## Ir1 P1 Te1 (Pbca, No. 61)
HSE06 with spin–orbit coupling results
undoped conductivity over relaxation time (900 K): 0.00091 ×10¹⁸ per Ω m s

## ilmenite-type MgGeO3
r2SCAN meta-GGA results
mean on site force constant (Mg): 177 N/m
mean on site force constant (Ge): 454 N/m
mean on site force constant (O): 264 N/m

## Ga1 O4 V1 (Pnc2, No. 30)
r2SCAN meta-GGA results
highest polar longitudinal frequency: 873 cm-1

## F1 Mn1 O1 (P41212, No. 92), T/K = 300
r2SCAN+U results
frequency below which heat is carried (50%): 100 cm-1
frequency below which heat is carried (90%): 227 cm-1

## Nb1 O8 Sb3 (Pc, No. 7)
r2SCAN meta-GGA results
highest phonon frequency: 870 cm-1
highest longitudinal phonon frequency at gamma: 868 cm-1
mean phonon frequency: 354 cm-1
Debye temperature of the mean phonon frequency: 678 K
widest phonon gap: 22 cm-1
zero point energy: 65.7 meV/atom

## Nb2 O12 Y5 (C2/m, No. 12)
r2SCAN meta-GGA results
rms displacement at 298 K (O, a): 0.080 Å
rms displacement at 298 K (O, b): 0.075 Å
rms displacement at 298 K (O, c): 0.080 Å

## Be1 Cr1 Dy3 S7 (P63, No. 173)
r2SCAN and HSE06 results
strongest infrared line: 167 cm-1
strongest infrared line's intensity: 894 km/mol
total infrared intensity: 5634 km/mol
highest polar longitudinal frequency: 555 cm-1

## Mg2 O3 V1 (P-3m1, No. 164)
PBEsol+U results
highest polar longitudinal frequency: 678 cm-1

## Ca2 Se4 Zr1 (Pbam, No. 55), T/K = 300
r2SCAN+rVV10 results
cubic forces at classical thermal displacements percent of harmonic: 20
four phonon percent of heat carrying phonons scattering: 18
tunnelling percent of conductivity: 20

## Ca2HfSnO6 (P21/c), at 300 K
r2SCAN meta-GGA results
lattice thermal conductivity: 5.9 W/(m K)
isotopically pure lattice thermal conductivity: 5.9 W/(m K)
lattice thermal conductivity in 100 nm grains: 4.0 W/(m K)
lattice thermal diffusivity: 2.3 mm²/s
isochoric heat capacity: 2.62 MJ/(m³ K)
heat capacity weighted anharmonic linewidth percent of frequency: 2.0

## B6 Co21 Sc2 (Fm-3m, No. 225)
r2SCAN meta-GGA results
mean phonon frequency (Sc): 239 cm-1
mean phonon frequency (Co): 210 cm-1
mean phonon frequency (B): 486 cm-1

## Mg2 N8 Si5 (Cc, No. 9), T/K = 300
r2SCAN meta-GGA results
frequency below which heat is carried in 100 nm grains (50%): 114 cm-1
frequency below which heat is carried in 100 nm grains (90%): 448 cm-1

## Co2 In1 Nd1 (Pmma, No. 51)
DFT (PBEsol) results
resistivity at 300 K (a): 44 μΩ cm
resistivity at 300 K (b): 42 μΩ cm
resistivity at 300 K (c): 59 μΩ cm

## Ag1 Ga1 Mg2 Te4 (I-42m, No. 121), T/K = 300
r2SCAN+rVV10 results
lattice thermal conductivity: 2.6 W/(m K)
isotopically pure lattice thermal conductivity: 2.6 W/(m K)
lattice thermal conductivity in 100 nm grains: 1.4 W/(m K)
lattice thermal diffusivity: 2.1 mm²/s
isochoric heat capacity: 1.24 MJ/(m³ K)
heat capacity weighted anharmonic linewidth percent of frequency: 1.5

## Ba(OH)2 (P21/c), electrons
r2SCAN with spin–orbit coupling results
highest power factor over relaxation time (300 K): 2.7 ×10¹⁰ W/(m K² s)
highest power factor over relaxation time (600 K): 7.4 ×10¹⁰ W/(m K² s)
highest power factor over relaxation time (900 K): 13 ×10¹⁰ W/(m K² s)

## Fe1 Si1 Zr1 (Pnma, No. 62)
r2SCAN meta-GGA results
percent change of axes for 1 percent of volume (a): 0.30
percent change of axes for 1 percent of volume (b): 0.33
percent change of axes for 1 percent of volume (c): 0.36